First-principles data

formula & space group & functional & result \\
\hline
tetragonal KAlSi & I4$_1$md & r2SCAN & formation energy per atom 0.1 eV atom⁻¹ \\
cubic TiTa$_6$W & Pm-3 & r2SCAN+rVV10 & formation energy per atom 0.0 eV atom⁻¹ \\
hexagonal ScBeC & P6$_3$/mmc & PBEsol & ρ(300 K) 12 μΩ cm \\
trigonal Rb$_2$PdC$_2$ & P-31m & r2SCAN+rVV10 & theoretical density 3.86 g/cm³; energy above the lowest-energy combination of other phases 13 meV per atom; cohesive energy per atom 4.32 eV atom⁻¹ \\
hexagonal lithium zinc antimonide & P6$_3$mc & r2SCAN, averaged at 300 K & average hole effective mass 0.24 m_0 \\
triclinic Sm$_3$(BO$_3$)S$_3$ & P-1 & r2SCAN & high-frequency dielectric constant 5.43 \\
SnSbTe & P-3m1 & r2SCAN & formation energy per atom -0.1 eV atom⁻¹ \\
orthorhombic InAlSe$_3$ & Cmc2$_1$ & r2SCAN+rVV10 & electron DOS mass 0.22 m_0; electron effective mass in the lightest direction 0.20 m_0; maximum directional electron effective mass 0.28 m_0; vertical energy gap from the conduction band edge to the next band up 1.09 eV; hole density-of-states effective mass 3.31 m_0; m$_h$* along the lightest direction 0.63 m_0 \\
tetragonal LaPd$_2$SiP & I4mm & r2SCAN & e-ph-limited resistivity at 300 K, minimised over current direction 14.96 μΩ cm; ratio of the resistivity along the least conductive direction to that along the most conductive 2.13; electrical resistivity due to phonon scattering at 77 K, calculated with Ziman's formula and the r2SCAN functional 4.10 μΩ cm; r2SCAN phonon-limited TCR at 300 K 0.36 % per K; Drude relaxation time at 300 K (r2SCAN) 10.1 fs; ħω_p (r²SCAN) 4.59 eV \\
RhIrI4Cl2 & C2 & r2SCAN+rVV10 & ε(0) 7 \\
tetragonal tungsten oxytetrabromide (WOBr$_4$) & I4 & r2SCAN+rVV10, averaged at 300 K & average hole effective mass 2.95 m_0 \\
hexagonal RbKSe & P-62m & r2SCAN+rVV10 & calculated lowest direct bandgap 2.05 eV \\